Simulation summary

According to HSE06+D3, ordered PtS1.6Se0.4 (P-3m1, No. 164) (at 2 GPa) has a ΔV/V of -7.566 %.
At the DFT-r2SCAN level, Hf3Zr3N2 (R32) (at 6 GPa) shows a ΔV/V of -3.639 %.
According to DFT-HSE06, LiRhSe2 (P-3m1) (at 4 GPa) has a ΔV/V of -5.737 %.
At the DFT-r2SCAN level, ordered SrZn2Sn0.25Ge0.25Si1.5 (I-42m, No. 121) (at 7.5 GPa) shows a ΔV/V of -8.637 %.
At the DFT-r2SCAN level, Re2GaC (P63/mmc, No. 194) (at 5 GPa) shows a ΔV/V of -1.713 %.
According to DFT-r2SCAN, HfWCSi (R3m, No. 160) (at 5 GPa) has a ΔV/V of -2.356 %.
At the DFT-r2SCAN level, Mg2RhAl3 (R-3m) (at 5 GPa) shows a ΔV/V of -4.468 %.
According to DFT-r2SCAN, Ag2Cu2O3 (I41/amd, No. 141) (at 9 GPa) has a ΔV/V of -6.375 %.
According to DFT-r2SCAN, W5Al2C3 (R-3m, No. 166) (at 5 GPa) has a ΔV/V of -1.921 %.
At the DFT-r2SCAN level, chalcopyrite cadmium germanium arsenide (at 1 GPa) shows a ΔV/V of -1.540 %.
According to DFT-r2SCAN, Ru5CoNi2 (I4/mmm) (at 16 GPa) has a ΔV/V of -4.929 %.
At the DFT-r2SCAN level, RuCo2NiAl2 (P3m1, No. 156) (at 2.5 GPa) shows a ΔV/V of -1.224 %.